Simulation summary

Within r2SCAN meta-GGA, Na2PbTeO6 (Pnn2) is found to have a mean atomic volume of 13.2 A^3/atom.
Ti2SbS6 (C2/m) was studied in r2SCAN+rVV10, where its density of states at the Fermi level equals 0.23 per eV per atom.
Within r2SCAN+U shifted to the HSE06 gap, Mg30NbVO32 (P4/mmm) is found to have a zero-frequency electronic refractive index of 1.75, an electronic part of the relative permittivity (ε_el) of 3.05, a refractive index at 589 nm of 1.77, a long-wavelength birefringence of 0.002, a birefringence at 589 nm of 0.003 and an energy at which direct absorption first reaches 1 per micrometre of 4.16 eV.
Within r2SCAN meta-GGA, the 193Ir Mössbauer spectrum of Y3ZrIr4 (P4/mmm) is found to have a mean isomer shift δ with respect to metallic iridium of 1.38 mm/s.
La3Cu2Zn3 (Cmcm) was studied in r2SCAN meta-GGA, where its number of electrons in occupied 3d states per Zn atom equals 9.9 and its mean energy of the filled zinc 3d states measured from the Fermi level equals -7.35 eV.
Within r2SCAN meta-GGA, YMg3Zn8 (R3m) is found to have a 11 component of the elastic stiffness tensor in Voigt notation of 132 GPa, a 12 component of the elastic stiffness tensor in Voigt notation of 48.7 GPa, a 13 component of the elastic stiffness tensor in Voigt notation of 42.4 GPa, a 33 component of the elastic stiffness tensor in Voigt notation of 139 GPa, a 44 component of the elastic stiffness tensor in Voigt notation of 40.0 GPa and a 14 component of the elastic stiffness tensor in Voigt notation of -9.7 GPa.
Within r2SCAN+rVV10, K3AgNp2Se6 (C2/m) is found to have an average net Bader charge per K atom of 0.79 e, an average net Bader charge per Ag atom of 0.42 e, an average net Bader charge per Np atom of 1.93 e and an average net Bader charge per Se atom of -1.11 e.
Pt3Cu4Au (I4/mmm) was studied in r2SCAN meta-GGA, where its ρλ along the worst axis equals 15.3 ×10⁻¹⁶ Ω m².
Hf4CNS2 (P-3m1) was studied in r2SCAN meta-GGA, where its shear modulus G equals 112 GPa, its Young's modulus of elasticity equals 279 GPa, its Poisson's ratio equals 0.25, its ρ equals 11.4 g/cm3, its modulus of hydrostatic compression equals 185 GPa and its universal anisotropy index (5G_V/G_R + K_V/K_R − 6) equals 0.18.
Within r2SCAN+rVV10, NbMo2Te6 (C2/m) is found to have a net magnetic moment μ of 0.00 μB/atom.
Ni4PdAl5 (P4/mmm) was studied in r2SCAN meta-GGA, where its average net Bader charge per Ni atom equals -1.88 e, its average net Bader charge per Pd atom equals -1.70 e and its average net Bader charge per Al atom equals 1.85 e.
Within r2SCAN meta-GGA, La2Ag4Al5 (Immm) is found to have a ⟨V_Bader⟩(La) of 23.2 Å^3, a ⟨V_Bader⟩(Ag) of 24.9 Å^3 and a ⟨V_Bader⟩(Al) of 17.5 Å^3.
Within r2SCAN meta-GGA, ZrZn2Sb (I-4m2) is found to have a mean atomic volume of 18.6 A^3/atom.
Ba4Zn3 (R-3m) was studied in r2SCAN meta-GGA, where its shear modulus G equals 10.5 GPa, its Young's modulus of elasticity equals 26.2 GPa, its Poisson's ratio equals 0.25, its ρ equals 4.54 g/cm3, its modulus of hydrostatic compression equals 17.4 GPa and its universal anisotropy index (5G_V/G_R + K_V/K_R − 6) equals 0.11.
Within r2SCAN+rVV10, KI4 (P1) is found to have a Re(ε) at 633 nm of -1.8 and an ε_2 at 633 nm of 2.0.
Within r2SCAN meta-GGA, CaEu3Nb2O9 (P-3m1) is found to have a nearest-neighbour Nb–O distance of 1.88 Å, a nearest-neighbour Ca–O distance of 2.24 Å and a nearest-neighbour Eu–O distance of 2.62 Å.
MgHfRhCu (F-43m) was studied in r2SCAN meta-GGA, where its L* (CIELAB colour) equals 66, its a* value equals 5, its b* equals -8 and its CIELAB chroma C* equals 10.
Within r2SCAN+rVV10, ordered BiSb0.5As0.5 (R3m) is found to have a 400–700 nm absorption cross section per volume of a sphere in water in the small-particle limit of 6.8 μm²/μm³ and a 700–1350 nm absorption cross section per volume of a sphere in water in the small-particle limit of 2.7 μm²/μm³.
Sr2CaSn5 (Cmcm) was studied in r2SCAN meta-GGA, where its L* (CIELAB colour) equals 81, its a* value equals -3, its b* equals 2 and its CIELAB chroma C* equals 4.
ScZrGe2 (Amm2) was studied in r2SCAN meta-GGA, where its Sc 3d partial density of states at the Fermi level per eV per Sc atom equals 0.54, its Zr 4d partial density of states at the Fermi level per eV per Zr atom equals 0.61, its Ge 4s partial density of states at the Fermi level per eV per Ge atom equals 0.005 and its Ge 4p partial density of states at the Fermi level per eV per Ge atom equals 0.083.
WCrB2 (I-4m2) was studied in r2SCAN meta-GGA, where its average net Bader charge per W atom equals 0.78 e, its average net Bader charge per Cr atom equals 0.90 e and its average net Bader charge per B atom equals -0.84 e.
Within r2SCAN+rVV10, Rb2NaTlCl6 (P21/c) is found to have a hole effective mass at 15° from the c* axis of 5.5 mₑ, a hole eff. mass (15° from a) of 7.3 mₑ and a hole effective mass along b of 7.7 mₑ.
Within r2SCAN+U, KPuO(AsO4) (C2/c) is found to have a size of the As NMR quadrupolar coupling C_Q of 8.13 MHz and a frequency of the uppermost As NQR line of 4.25 MHz.
Within r2SCAN meta-GGA, LiAg2AsO4 (I-4) is found to have a computed VBM–CBM gap of 1.11 eV.